Calculated properties

rhombohedral B4P2AsSb (No. 160), neutral As vacancy, supercell of 72 atoms by r²SCAN → net spin magnetic moment per cell 1 μB, largest local magnetic moment (spin contribution) 0.260 μB
Ge2ZrF8 (C2/m), sheet, 1 layer by HSE → calculated lowest direct bandgap 6.007 eV
monoclinic Fe10CoPd (No. 12) by TM → density of states within about 0.4 eV of the Fermi energy 0.688 states/eV per atom, spin polarization near EF -29.76 %, largest local magnetic moment (spin contribution) 2.782 μB
orthorhombic Ti2BrI5 (No. 38) by r²SCAN+D3(BJ) → unit-cell edge length b 12.36 Å, unit cell dimension c 6.994 Å
orthorhombic Cr2Pd6Ni (No. 69) by GGA-PBEsol (remark: not the ground state) → K0 193 GPa
rhombohedral Ta2NbMoC3 (No. 160), Mn substituting for Ta (3-fold site), 1 out of 8 by r²SCAN+rVV10 → density of states within about 0.4 eV of the Fermi energy 0.317 states/eV per atom, spin polarization near EF -1.92 %, net spin magnetic moment per cell 3.68 μB, largest local magnetic moment (spin contribution) 3.345 μB
triclinic K3ReC4N4O2 (No. 2), neutral O vacancy, supercell of 28 atoms by r²SCAN+rVV10 → net spin magnetic moment per cell 2 μB
trigonal SrLaPt2P2 (No. 164), neutral Pt vacancy, supercell of 24 atoms by r²SCAN → density of states within about 0.4 eV of the Fermi energy 0.270 states/eV per atom
monoclinic CuAlSSe(010) (No. 9), 7.6 Å thick film by HISS → calculated lowest direct bandgap 3.529 eV
monoclinic Rb3LuF6(010) (No. 12), 13.1 Å thick film by HISS → electron affinity 1.31 eV
rhombohedral In5Al2P5Sb2 (No. 160), As substituting for P (site 3 of 5), doped with 20% arsenic by TPSS → calculated energy gap between occupied and unoccupied states 0.000 eV
WRh3 (P63/mmc) by vdW-DF-cx → density of states within about 0.4 eV of the Fermi energy 0.714 states/eV per atom
TiIrCo6 (P4/mmm), Ni substituting for Ir, 1 in 4 by GGA-PBEsol → lattice constant a 3.517 Å, unit cell dimension c 7.158 Å, mean distance between the dopant and its 12 nearest neighbours 2.459 Å, change in average atomic volume 0.254 %
monoclinic KO3I(010) (No. 11), 9.6 Å thick film by SCAN (remark: doubtful: it includes the strain energy of another functional's geometry) → surface formation energy 0.24 J/m2
tetragonal Zr6MoRh(100) (No. 139), 11.6 Å thick film by HISS → vacuum work function 4.01 eV
trigonal CsKZn2As2(11-20) (No. 164), 8.4 Å thick film by r²SCAN → electron affinity 2.09 eV